Simulation summary

According to RPBE on r²SCAN+rVV10 geometries, a short-circuited CoAl/BaTiO3/CoAl (001) heterostructure with Co-terminated CoAl and with BaTiO3 in the tetragonal P4mm phase (16 cation planes thick, ending in TiO2 below and BaO above, CsCl-type CoAl strained to fit the film, abrupt single-domain model) (remark: not checked against measurements; carriers spilled into the film in r2SCAN+rVV10, so barriers and fields reflect a pinned band edge, not the interface; sensitive to spin; such voltages were far off in lab checks, mostly with the wrong sign) has an internal bias voltage at zero displacement field (top minus bottom electron barrier height) of -0.05 V.
According to TASK on r²SCAN+rVV10 geometries, a shorted metal-ferroelectric-metal structure of Pca2_1 Hf0.5Zr0.5O2(111) with Ru(0001) as top and bottom electrodes (6 cation planes thick, ordered alloy, hcp Ru strained to fit the film, abrupt single-domain model, polarization counted from cubic fluorite, with 1/2 O removed for each outermost cation at its top interface) (remark: not checked against measurements; such voltages were far off in lab checks, mostly with the wrong sign) has an internal bias voltage at zero displacement field (top minus bottom electron barrier height) of -0.29 V.
According to RPBE on r²SCAN+rVV10 geometries, a wurtzite Al0.67Sc0.33N(0001) capacitor with short-circuited Al(111) electrodes (8 cation planes thick, ordered alloy with zigzag chains of the rarer cation, fcc Al strained to fit the film, abrupt single-domain model, with 1/3 N removed for each outermost cation at its top interface) (remark: not checked against measurements; an electrode reconstructed; such voltages were far off in lab checks, mostly with the wrong sign) has an internal bias voltage at zero displacement field (top minus bottom electron barrier height) of -0.32 V.
According to TASK on r²SCAN+rVV10 geometries, a shorted capacitor of tetragonal (P4mm) PbTiO3 (001) between Pt(001) electrodes (17 cation planes thick, ending in PbO, fcc Pt strained to fit the film, abrupt single-domain model, with Ca in place of all the outermost cations at its top interface) (remark: not checked against measurements; carriers spilled into the film in r2SCAN+rVV10, so barriers and fields reflect a pinned band edge, not the interface; such voltages were far off in lab checks, mostly with the wrong sign) has an internal bias voltage at zero displacement field (top minus bottom electron barrier height) of -0.71 V.
At the r²SCAN+rVV10 level, a shorted MIM structure with TiN(001) plates and a (001)-oriented P4mm PbTiO3 insulator (16 cation planes thick, ending in TiO2 below and PbO above, rock-salt TiN strained to fit the film, abrupt single-domain model) (remark: not checked against measurements; the electrode is strained by up to 8.1%; sensitive to the k-mesh; carriers spilled into the film in r2SCAN+rVV10, so barriers and fields reflect a pinned band edge, not the interface; such voltages were far off in lab checks, mostly with the wrong sign) shows an internal bias voltage at zero displacement field (top minus bottom electron barrier height) of 0.02 V.
According to TASK on r²SCAN+rVV10 geometries, a shorted metal-ferroelectric-metal structure of Pca2_1 Hf0.5Zr0.5O2(001) with W(110) as top and bottom electrodes (8 cation planes thick, ordered alloy, bcc W strained to fit the film, abrupt single-domain model, polarization counted from cubic fluorite, with Al in place of all the outermost cations and 1/2 O removed for each outermost cation at its top interface) (remark: not checked against measurements; such voltages were far off in lab checks, mostly with the wrong sign) has an internal bias voltage at zero displacement field (top minus bottom electron barrier height) of 0.16 V.
At the r²SCAN+rVV10 level, a wurtzite Al0.67Sc0.33N(0001) capacitor with short-circuited Pt(111) electrodes (8 cation planes thick, ordered alloy with zigzag chains of the rarer cation, fcc Pt strained to fit the film, abrupt single-domain model, with 2/3 N added for each outermost cation at its top interface) (remark: not checked against measurements; an electrode reconstructed; such voltages were far off in lab checks, mostly with the wrong sign) shows an internal bias voltage at zero displacement field (top minus bottom electron barrier height) of 0.30 V.
At the TASK on r²SCAN+rVV10 geometries level, a shorted capacitor of polar (Pca21) Hf0.5Zr0.5O2 (001) between Mo(110) electrodes (8 cation planes thick, ordered alloy, bcc Mo strained to fit the film, abrupt single-domain model, polarization counted from cubic fluorite, with Al in place of all the outermost cations and 1/2 O removed for each outermost cation at its top interface) (remark: not checked against measurements; such voltages were far off in lab checks, mostly with the wrong sign) shows an internal bias voltage at zero displacement field (top minus bottom electron barrier height) of 0.39 V.